Computed values

the surface dissociation step CH3CHCH3* + * → CH3CCH3* + H* on Ni/Si-terminated NiSi(111) was studied in optB88-vdW//rev-vdW-DF2 (remark: the same calculation in rev-vdW-DF2 missed its lab check; the barrier may be too low, as DFT didn't follow the whole path), where its activation barrier from the adsorbed reactant equals 1.53 eV.
Within optB88-vdW//rev-vdW-DF2, the surface reaction SiFCH3* → SiCH3* + F* on the Si-terminated MnP-type RhSi(011) surface (axes b < a < c) (remark: the same calculation in rev-vdW-DF2 missed its lab check) is found to have an activation barrier from the adsorbed reactant of 0.39 eV.
Within r2SCAN+rVV10//rev-vdW-DF2, the reaction OSiO* → SiO* + O* on Si-terminated CoSi2(111) (remark: the same calculation in rev-vdW-DF2 missed its lab check) is found to have an activation barrier from the adsorbed reactant of 1.57 eV.
the reaction Al(CH3CH(CH3)O)(CH3)* → Al(CH3CH(CH3)O)* + CH3* on Al-terminated γ-TiAl(110) was studied in r2SCAN+rVV10//rev-vdW-DF2 (remark: the same calculation in rev-vdW-DF2 missed its lab check; the slab's lower magnetic state isn't used; the top lies below the separated reactants or products), where its activation barrier from the adsorbed reactant equals 0.97 eV.
Within optB88-vdW//rev-vdW-DF2, the formation of acac* and O* from CH3C(O)2CHC(CH3)O* on the (0001) surface of Co (acac: acetylacetonate) (remark: the same calculation in rev-vdW-DF2 missed its lab check) is found to have an activation barrier from the adsorbed reactant of 0.09 eV.
Within r2SCAN+rVV10//rev-vdW-DF2, the reaction TaI4* → TaI3* + I* on Al-terminated Al3Ta(110) (remark: the same calculation in rev-vdW-DF2 missed its lab check) is found to have an activation barrier from the adsorbed reactant of 0.12 eV.
Within rev-vdW-DF2, AlH2Cl* → AlHCl* + H* on Ir(111) (remark: this method missed its lab check; a bond is so stretched that an adsorbate may be little more than its pieces) is found to have an activation barrier from the adsorbed reactant of 0.14 eV.
bond scission in adsorbed TiI2 yielding TiI* + I* on the Si/Ti-terminated (131) plane of the C54 polymorph of TiSi2 (Miller indices for a < b < c) was studied in r2SCAN+rVV10//rev-vdW-DF2 (remark: the same calculation in rev-vdW-DF2 missed its lab check), where its activation barrier from the adsorbed reactant equals 0.82 eV.
BNB* → BN* + B* on Mo(110) was studied in optB88-vdW//rev-vdW-DF2 (remark: the same calculation in rev-vdW-DF2 missed its lab check), where its activation barrier from the adsorbed reactant equals 1.19 eV.
the reaction HCOOH* → CHOH* + O* on Ru(0001) was studied in optB88-vdW//rev-vdW-DF2 (remark: the same calculation in rev-vdW-DF2 missed its lab check), where its activation barrier from the adsorbed reactant equals 0.63 eV and its energy of the transition state relative to the gas-phase reactant equals -0.23 eV.
Within optB88-vdW//rev-vdW-DF2, amidinate ligand loss from Al(N(CH3)2)2(Me-amd)* to give Al(N(CH3)2)2* and Me-amd* on Al/Ir-terminated IrAl(110) (Me-amd: N,N'-dimethylacetamidinate) (remark: the same calculation in rev-vdW-DF2 missed its lab check) is found to have an activation barrier from the adsorbed reactant of 0.77 eV and an energy of the transition state relative to the gas-phase reactant of -2.25 eV.
RhH(CO)* → Rh(CO)* + H* on Rh(111) was studied in rev-vdW-DF2 (remark: this method missed its lab check), where its activation barrier from the adsorbed reactant equals 0.25 eV.
the reaction SiH3Cl* → SiH2Cl* + H* on Ru/Si-terminated CsCl-type RuSi(110) was studied in optB88-vdW//rev-vdW-DF2 (remark: the same calculation in rev-vdW-DF2 missed its lab check; it probably has a faster way to split), where its activation barrier from the adsorbed reactant equals 0.33 eV and its energy of the transition state relative to the gas-phase reactant equals -1.16 eV.
Within optB88-vdW//rev-vdW-DF2, SiBr2Cl2* dissociation to SiBrCl2* + Br* over Si-terminated TiSi(210) (lattice constants b < c < a) (remark: the same calculation in rev-vdW-DF2 missed its lab check; the saddle is mainly another motion than the bond's breaking) is found to have an activation barrier from the adsorbed reactant of 0.18 eV and an energy of the transition state relative to the gas-phase reactant of -0.64 eV.
the reaction tmm* → CH2C(CH)CH2* + H* on Si-terminated tetragonal MoSi2(112) (tmm: trimethylenemethane) was studied in rev-vdW-DF2 (remark: this method missed its lab check), where its activation barrier from the adsorbed reactant equals 1.25 eV.
the reaction Al(C2H5)2(MeCp)* → Al(C2H5)(MeCp)* + C2H5* on Al/Sc-terminated Al3Sc(111) was studied in r2SCAN+rVV10//rev-vdW-DF2 (remark: the same calculation in rev-vdW-DF2 missed its lab check), where its activation barrier from the adsorbed reactant equals 0.48 eV and its energy of the transition state relative to the gas-phase reactant equals -1.18 eV.
splitting of chemisorbed SiH3OH into adsorbed SiH2OH and a hydrogen adatom on Si-terminated WSi2(112) with the tetragonal structure was studied in optB88-vdW//rev-vdW-DF2 (remark: the same calculation in rev-vdW-DF2 missed its lab check), where its activation barrier from the adsorbed reactant equals 0.42 eV and its energy of the transition state relative to the gas-phase reactant equals -0.19 eV.
Within optB88-vdW//rev-vdW-DF2, the reaction vtms* → Si(CH3)3* + CH2CH* on Al-terminated θ-CuAl2(001) (vtms: vinyltrimethylsilane, SiC5H12) (remark: the same calculation in rev-vdW-DF2 missed its lab check) is found to have an activation barrier from the adsorbed reactant of 1.20 eV and an energy of the transition state relative to the gas-phase reactant of -0.38 eV.
the reaction CH3C(CH2)C(CH2)CH2* → CH2C(CH2)C(CH2)CH2* + H* on Al-terminated RuAl(100) was studied in r2SCAN+rVV10//rev-vdW-DF2 (remark: the same calculation in rev-vdW-DF2 missed its lab check; the barrier may be too low, as DFT didn't follow the whole path), where its activation barrier from the adsorbed reactant equals 1.08 eV.
Within rev-vdW-DF2, the reaction Ta(NH2)F2* → Ta(NH2)F* + F* on N-terminated ε-TaN(10-11) (remark: this method missed its lab check) is found to have an activation barrier from the adsorbed reactant of 0.47 eV.
Within RPBE//rev-vdW-DF2, the reaction Si3H8* → SiH3SiH2* + SiH3* on Sc/Si-terminated ScSi(010) (axes c < a < b) (remark: it probably has a faster way to split) is found to have an activation barrier from the adsorbed reactant of 0.07 eV and an energy of the transition state relative to the gas-phase reactant of -0.87 eV.
Within r2SCAN+rVV10//rev-vdW-DF2, the elementary step Mo(NH2)F4* → MoF4* + NH2* on the Mo/N termination of β-Mo2N(001) (remark: the same calculation in rev-vdW-DF2 missed its lab check; may include the slab's own magnetism; the program warned about an electronic state) is found to have an activation barrier from the adsorbed reactant of 1.06 eV.
Within RPBE//rev-vdW-DF2, breakdown of Ni(CH2CHCH2)(CH2CHCH) already adsorbed on Al/Ni-terminated NiAl(110) into Ni(CH2CHCH2)* and CH2CHCH* (remark: the saddle has no imaginary mode on a rigid slab) is found to have an activation barrier from the adsorbed reactant of 0.69 eV.
SiCl2I2* → SiCl2I* + I* on the Si-terminated Mo3Si(110) surface was studied in optB88-vdW//rev-vdW-DF2 (remark: the same calculation in rev-vdW-DF2 missed its lab check; the barrier may be too low, as DFT didn't follow the whole path; the saddle is mainly another motion than the bond's breaking), where its activation barrier from the adsorbed reactant equals 0.29 eV and its energy of the transition state relative to the gas-phase reactant equals -1.87 eV.